{"compound": "second transition state in the aqueous cleavage of the Si-H bond of Si(AsH2)(SiH3)(OH)-H (a cluster model of silicon with arsenic) by HF2⁻", "system": "3 further explicit waters, etchant at 1 mol/L, associative path; at this point: Si-H breaks and H transfer", "method": "B3LYP-D4/C-PCM", "Si(central)–H(leaving) bond length [angstrom]": 1.811, "abs(ν_imag) [cm-1]": 316}
{"compound": "surface reaction (CH₃)₂NNH₂_ads → N(CH₃)₂_ads + NH₂_ads over W(110)", "method": "r2SCAN+rVV10//rev-vdW-DF2", "remark": "the same calculation in rev-vdW-DF2 missed its lab check", "activation energy (Ea) relative to the adsorbed reactant state [eV]": 0.40, "transition-state energy referenced to the vapor-phase reactant [eV]": -1.73}
{"compound": "a 2-atom Co cluster on monolayer WS2", "system": "lowest form found, unreacted with the surface", "method": "rev-vdW-DF2", "remark": "the same calculation in r2SCAN+rVV10 missed its lab check; rests on an intact structure that is metastable against reacting with the surface", "island binding energy per atom with respect to well-separated adatoms (> 0 if bound) [eV]": 0.27, "energy required to detach a single atom from the cluster onto the bare surface as an isolated adatom [eV]": 0.55, "formation energy per atom with respect to bulk metal [eV]": 2.39, "cluster binding energy per atom with respect to atoms in vacuum (> 0 if bound) [eV]": 2.78}
{"compound": "gaseous AlH(NMe2)", "system": "name: (dimethylamido)hydridoaluminium", "method": "ωB97M-V//ωB97X-D3(BJ)", "remark": "not checked against measurements", "vertical ionization energy [eV]": 7.41, "IE_ad [eV]": 6.52, "vertical electron affinity EA_v [eV]": 0.74, "EA (adiabatic) [eV]": 1.14, "vertical detachment energy of the anion [eV]": 1.39}
{"compound": "SiCl₄ adsorption complex on an isolated two-dimensional MoS₂ single layer", "system": "coverage 0.72 per nm², intact", "method": "r2SCAN+rVV10", "remark": "not checked against measurements", "adsorption energy, defined as E(adsorbate/surface) − E(surface) − E(free adsorbate) [eV]": -0.38}
{"compound": "gas-phase abstraction from TiF₄ by SiH₃ to form TiF₃ and SiH₃F", "method": "PW6B95-D3(BJ)//ωB97X-D3(BJ)", "remark": "the same calculation in ωB97M-V missed its lab check on transition metals' reaction enthalpies", "reaction enthalpy ΔHr (298 K) [kJ/mol]": -84.7}
{"compound": "individual carbon atom on otherwise adsorbate-free W₂N(001) with a tetragonal β-Mo₂N-type lattice", "method": "transition-state theory on r2SCAN+rVV10 with rev-vdW-DF2's prefactor", "remark": "this method missed its lab check on barriers; the adatom is metastable, as it's lower once it enters or rearranges the surface; the slab's magnetism may be an artefact; the surface is metastable, as it has a lower form", "rate constant k_hop(25 °C) per path, easiest direction [s⁻¹]": 1.4e-08, "rate constant k_hop(100 °C) per path, easiest direction [s⁻¹]": 0.00021, "rate constant k_hop(250 °C) per path, easiest direction [s⁻¹]": 12, "rate constant k_hop(400 °C) per path, easiest direction [s⁻¹]": 5100}
{"compound": "N_O in amorphous In-Ga oxide (In:Ga = 1:2)", "system": "at an O site originally bonded to Ga at 1.81 Å, Ga at 1.86 Å, In at 2.06 Å", "method": "DFT-r2SCAN", "remark": "a learned potential made the glass; not checked against measurements, and a related check on crystals missed; the RPA puts such levels lower in energy; one site in one model", "(−/+) charge transition level below the CBM [eV]": 0.73}
{"compound": "the gas-phase ion-pair formation e⁻ + IrH(PF3) → Ir(PF3)⁺ + H⁻ + e⁻", "method": "ωB97M-V//ωB97X-D3(BJ)", "remark": "not checked against measurements; unsure, as CCSD(T) disagrees; includes a large, rough spin-orbit shift", "thermochemical threshold Eth(0 K) [eV]": 10.08}
{"compound": "acetic acid adsorbed on α-cristobalite SiO2(101) with 2.4 OSiMe3 and 2.4 OH per nm²", "system": "coverage 0.61 per nm², intact", "method": "RPA+rSE@PBEsol//r2SCAN+rVV10", "remark": "not checked against measurements; distant slab atoms move, so it may depend on the cell's size; one of several forms of this termination; at best metastable, as a reacted form is lower in r2SCAN+rVV10", "adsorption energy, defined as E(adsorbate/surface) − E(surface) − E(free adsorbate) [eV]": -0.78}
{"compound": "a-HfO₂ with an OH site density of 6.7 sites/nm²", "system": "reaction O-H* + Hf(MeCp)2Me(OMe) → O-Hf(MeCp)2Me* + MeOH (Hf(MeCp)2Me(OMe) = methoxo(methyl)bis(methylcyclopentadienyl)hafnium) at a full inhibitor layer of trimethoxy(propyl)silane (bound by Si(nPr)(OMe)3 + H* → SiC5H13O2* + CH4O; 2.5 per nm²), 1.19 nm² cell", "method": "optB88-vdW//r2SCAN+rVV10", "remark": "not checked against measurements; a structure isn't fully relaxed; from a constrained structure, not a true saddle; one patch of a glass that a learned potential made", "TS energy relative to separated reactants [eV]": 3.76, "activation barrier relative to the adsorbed state [eV]": 4.85, "ΔETS = ETS(with inhibitor) − ETS(without inhibitor), best site on each surface [eV]": 4.53}
{"compound": "3C-SiC", "system": "Au on the Si site, neutral, 3 unpaired electrons, 1e20 defects/cm³, 300 K, relaxation-time approximation", "method": "HSE06 (partly with r2SCAN force constants) + T-matrix and Boltzmann transport", "remark": "the same calculation in r2SCAN missed its lab check; leaves out scattering by the defect's spin or reorientation; from a small supercell, whose images affect the defect strongly", "frequency below which phonons contribute 50% of κL [THz]": 6.3, "phonon MFP at 50% thermal conductivity accumulation [nm]": 120}
{"compound": "wurtzite AlN", "space_group": "P6₃mc, no. 186", "system": "B on the Al site, charge +1, spin 1/2, about Cs symmetry, nucleus: N with 3 Al at 1.88 to 1.90 Å, with the most spin", "method": "DFT-HSE06", "¹⁴N principal hyperfine coupling constant (smallest in magnitude) [MHz]": -12.4, "intermediate-magnitude principal value of the ¹⁴N hyperfine tensor [MHz]": -12.5, "largest-magnitude principal value of the ¹⁴N hyperfine tensor [MHz]": 98.3, "core-polarization contribution to the ¹⁴N isotropic hyperfine coupling constant [MHz]": -36.5}
{"compound": "[Ru(C₆H₅O₃)(H₂O)₄]²⁺(aq)", "system": "octahedral, doublet, ligand bound by 1 carbonyl O and 1 phenolic O; ligand, in any protonation state: maltolate", "method": "B3LYP-D4/C-PCM with no outer waters", "O–H bond length for the most positively charged H [angstrom]": 0.974, "vibrational zero-point energy [kJ/mol]": 538.7, "CN of Ru": 6}
{"compound": "gas-phase dissociative ionization e⁻ + BH2(NEtMe) → BH(NEtMe)⁺ + H + 2 e⁻", "method": "CCSD(T)//ωB97X-D3(BJ)", "remark": "not checked against measurements", "thermochemical threshold Eth(0 K) [eV]": 10.74}
{"compound": "gas-phase dissociative ionization e⁻ + WOF4(OMe2) → WOF4 + Me2O⁺ + 2 e⁻", "method": "ωB97M-V//ωB97X-D3(BJ)", "remark": "not checked against measurements", "thermochemical threshold Eth(0 K) [eV]": 10.67}
{"compound": "surface reaction CCHCO_ads → CHC_ads + CO_ads over Ru(10-15)", "method": "harmonic transition-state theory on rev-vdW-DF2", "remark": "this method missed its lab check on barriers", "log10 kf(200 °C) in s⁻¹": 11.9, "log10 kf(300 °C) in s⁻¹": 12.2, "log10 kf(400 °C) in s⁻¹": 12.5, "log10 of the site-normalized backward rate constant in s⁻¹ at unit coverages, 300 °C": 1.6}
{"compound": "(0001)-oriented β-Si₃N₄ with 6.0 NH₂ and 6.0 NH surface species per nm²", "system": "band of the rock of CH3 bonded to N (the 3rd highest in wavenumber of 3 such; 4 modes per cell) at the reacting site after the step N-H* + SiMe2(NMe2)2 → N-SiMe(NMe2)2* + CH4, 1.5 nm² cell", "method": "DFT-PBEsol", "remark": "not checked against measurements; the product may have lower forms", "out-of-plane IR intensity per cell [km/mol]": 4.3}
{"compound": "SiMe3Cl adsorbed on bare MgO(100)", "system": "coverage 0.71 per nm², intact", "method": "r2SCAN+rVV10", "remark": "not checked against measurements; at best metastable, as a reacted form is lower in r2SCAN+rVV10", "adsorption energy, defined as E(adsorbate/surface) − E(surface) − E(free adsorbate) [eV]": -0.50}
{"compound": "interstitial hydrogen in amorphous indium gallium zinc oxide (In:Ga:Zn = 1:3:6)", "system": "mean over samples", "method": "DFT-HSE06", "remark": "a learned potential made the glass; not checked against measurements; the RPA puts such levels lower in energy; some of its traps are shallow in r2SCAN, and may ionise in a larger cell", "(+1/-1) charge transition level below the conduction band minimum, between the most stable site of each charge state [eV]": -0.33}
{"compound": "adatom-bearing Mo(110)", "system": "reaction Mo* + Hhfac(g) → Mo(hfac)* + 0.5 H2(g) at the added Mo atom (originally bonded to 4 Mo), 1.75 nm² cell", "method": "RPBE//r2SCAN+rVV10", "remark": "not checked against measurements; a state may be metastable", "reaction energy of the ligand's uptake [eV]": -1.21}
{"compound": "H scission step SiH₂OC(CF₃)(CHC(CF₃)(O))* → SiHOC(CF₃)(CHC(CF₃)(O))* + H* on the (111) facet of Rh", "method": "harmonic transition-state theory on rev-vdW-DF2", "remark": "this method missed its lab check on barriers; no saddle, as the path falls straight to the products; a reactant or product has no intact minimum; further bonds break past the saddle", "log10 of the site-normalized backward rate constant in s⁻¹ at unit coverages, 300 °C": 8.3}
{"compound": "cyclo[CH2CH2CH2CH2CH2] adsorbed on Mo/N-terminated β-Mo2N(001)", "method": "rev-vdW-DF2", "ΔZPVE on adsorption [eV]": -0.06, "Bader charge on the adsorbate (net) [e]": -0.05, "Δφ on adsorption at 1.08 nm² per adsorbate [eV]": -0.63, "wavenumber of the stiffest harmonic adsorbate mode [cm-1]": 3003}
{"compound": "bcc-Mo(110)/O/fcc-Cu(111) heterostructure with oxygen at an areal density of 15.5 atoms/nm²", "system": "listed from the bottom up, matched at 11:14 surface cells, strained by up to 1.7%, each crystal's close-packed rows turned from the last one's by 4°", "method": "DFT-r2SCAN", "remark": "an idealized interface", "average net charge of the interlayer's oxygen atoms from Bader partitioning [e]": -1.13, "min. O-Cu interatomic distance, d_min [angstrom]": 1.96, "min. O-Mo interatomic distance, d_min [angstrom]": 2.01}
{"compound": "HBr adsorbed on Si-terminated ZrSi2(021) (axes c < a < b)", "method": "r2SCAN+rVV10//rev-vdW-DF2", "remark": "the same calculation in rev-vdW-DF2 missed its lab check; some starts fell apart, so it may be short-lived", "energy of adsorption (negative = exothermic) [eV]": -0.32}
{"compound": "interstitial C segregated to the tetragonal WSi₂(110)/TiN(111) interface with Ti termination of the TiN", "system": "most stable interstitial site, one solute atom per 0.71 nm², matched at 4:9 surface cells, rotated by 0.2°, TiN strained by 1.2% and 0.4%", "method": "DFT-r2SCAN", "remark": "not checked against measurements; an idealized interface, with no sites tried inside the TiN", "segregation energy relative to an interstitial site in bulk WSi₂ (negative = favourable) [eV]": -3.90}
{"compound": "gaseous IrF5⁻", "system": "doublet, anion of: iridium pentafluoride", "method": "ωB97M-V//ωB97X-D3(BJ)", "Eel(quartet) − Eel(doublet) [eV]": 0.33}
{"compound": "amorphous organosilicate dielectric (SiCOH) averaging 0.67 methyl groups per silicon atom (simulated as Si₂₇C₁₈O₄₅H₅₄)", "system": "reaction Si-O + H2 → Si-H + H-O of one molecule with one Si-O bond, at the bond with the lowest transition state found", "method": "r2SCAN+rVV10", "remark": "barely checked against measurements; the glass is a bond-switching model; probably about 0.2 eV too low, to judge by coupled cluster on molecules", "energy barrier relative to the most stable pre-reaction complex at the bond [eV]": 2.36}
{"compound": "gaseous PH2(CF3)⁺", "system": "doublet, cation of: (trifluoromethyl)phosphine", "method": "ωB97X-D3(BJ)", "P–H interatomic distance (central atom to ligand) [angstrom]": 1.405, "d(P–C) [angstrom]": 1.916, "C–P–H valence angle [°]": 111, "angle between two P–H bonds [°]": 111}
{"compound": "indium–osmium neutral-atom pair in isolation", "system": "lowest electronic state found, classical scattering by the repulsive part of the potential, In striking Os at rest, by laboratory energy", "method": "scalar-relativistic r2SCAN", "remark": "not checked against measurements", "nuclear stopping cross-section εn at an incident energy of 160 eV [eV Å²]": 415, "nuclear stopping cross-section εn at an incident energy of 481 eV [eV Å²]": 811, "nuclear stopping cross-section εn at an incident energy of 1604 eV [eV Å²]": 1570, "nuclear stopping cross-section εn at an incident energy of 4811 eV [eV Å²]": 2660}
{"compound": "hydroxyl-covered wurtzite ZnO(0001) (bridging OH coverage 5.6 nm⁻²)", "system": "reaction OH* + aniline → NHPh* + H2O, 1.08 nm² cell", "method": "ωB97M-V//r2SCAN+rVV10", "remark": "not checked against measurements; the polar slab has an unscreened field", "reaction energy before product desorption, relative to the separated reactants [eV]": -1.24, "reaction energy including product desorption, relative to the separated reactants [eV]": -0.29, "desorption energy of the gaseous by-product [eV]": 0.94}
{"compound": "hydroxylated monoclinic ZrO2(-111), with 4.5 bridging OH per nm²", "system": "bis(ethylcyclopentadienyl)ruthenium adsorbed on a full inhibitor layer of butanal (bound by butanal + H* → C4H9O*; 3.0 per nm²), 1.33 nm² cell", "method": "r2SCAN+rVV10", "shortest C–H distance between the molecule and an inhibitor (C in the molecule, H in the inhibitor) [angstrom]": 2.13, "vertical distance of the precursor's Ru above the undisturbed layer's highest heavy atom [angstrom]": 0.3, "total Bader charge of the adsorbed molecule [e]": 0.05}